Simulation summary

amorphous Si₀.₇₃Ge₀.₂₂Zn₀.₀₅O₁.₉₅ / r2SCAN with HSE06's shift (remark: a learned potential made the glass) / calculated optical gap E_opt from Tauc extrapolation 5.92 eV / refractive index at 633 nm 1.530
amorphous As–Te (50 at.% As and 50 at.% Te) / r2SCAN+rVV10 (remark: a learned potential made the glass) / dens. 5.349 g/cm3 / tensile modulus 20.0 GPa / CN_avg 2.55 / formation energy relative to the pure elements 0.122 eV/atom
amorphous La₀.₆₄Hf₀.₃₆O₁.₆₈ / r2SCAN+rVV10 (remark: a learned potential made the glass) / dens. 7.231 g/cm3 / tensile modulus 94.3 GPa / mean coordination of the cations 6.45 / average bond distance 2.341 Å / formation energy relative to the pure elements -3.74 eV/atom
amorphous Pb₀.₅Ti₀.₅O₁.₅ / r2SCAN with HSE06's shift (remark: a learned potential made the glass) / calculated optical gap E_opt from Tauc extrapolation 3.50 eV / refractive index at 633 nm 2.357
amorphous As₀.₄₄Te₀.₁₂₃Se₀.₄₃₇ / DFT-HSE06 (remark: a learned potential made the glass) / calculated E_gap (excl. tail states) 1.88 eV
amorphous Hf59Zr35Ti6 oxide / DFT-r2SCAN (remark: a learned potential made the glass) / ε(0) 20.0
non-crystalline Sn–Ga–O (24.6 at.% Sn, 10.5 at.% Ga and 64.9 at.% O) / DFT-r2SCAN (remark: a learned potential made the glass) / ε(0) 14.2
amorphous Hf₀.₈₁Sr₀.₁Y₀.₀₉O₁.₈₅₅ / DFT-r2SCAN (remark: a learned potential made the glass) / ε(0) 17.4
amorphous Zr85La15 oxide / r2SCAN+rVV10 (remark: a learned potential made the glass) / dens. 5.554 g/cm3 / tensile modulus 123 GPa / mean coordination of the cations 6.55 / average bond distance 2.192 Å / formation energy relative to the pure elements -3.69 eV/atom
amorphous Cu₀.₇₄Y₀.₂₆ / DFT-r2SCAN (remark: a learned potential made the glass) / dens. 7.110 g/cm3 / CN_avg 11.6 / average bond distance 2.806 Å / formation energy relative to the pure elements -0.155 eV/atom
amorphous Si95Al5 oxynitride with 65% N / r2SCAN+rVV10 (remark: a learned potential made the glass) / dens. 2.871 g/cm3 / tensile modulus 190 GPa / mean coordination of the cations 4.00 / average bond distance 1.717 Å / formation energy relative to the pure elements -1.64 eV/atom
amorphous HfSiOxNy (Hf:Si = 71:29, O:N = 77:23) / DFT-r2SCAN (remark: a learned potential made the glass) / ε(0) 16.9
amorphous Hf₀.₉₁Sc₀.₀₉O₁.₉₅₅ / DFT-r2SCAN (remark: a learned potential made the glass) / ε(0) 19.7
amorphous Hf₀.₆₈Ti₀.₃₂O₂ / r2SCAN+rVV10 (remark: a learned potential made the glass) / dens. 7.771 g/cm3 / tensile modulus 140 GPa / mean coordination of the cations 6.18 / average bond distance 2.061 Å / formation energy relative to the pure elements -3.59 eV/atom
amorphous La₀.₅Hf₀.₄₅Y₀.₀₅O₁.₇₂₅ / r2SCAN+rVV10 (remark: a learned potential made the glass) / dens. 7.482 g/cm3 / tensile modulus 103 GPa / mean coordination of the cations 6.51 / average bond distance 2.312 Å / formation energy relative to the pure elements -3.76 eV/atom
amorphous Ni₀.₅₅Fe₀.₁₁Co₀.₀₉P₀.₂₅ / DFT-r2SCAN (remark: a learned potential made the glass) / dens. 7.748 g/cm3 / CN_avg 11.6 / average bond distance 2.472 Å / formation energy relative to the pure elements -0.291 eV/atom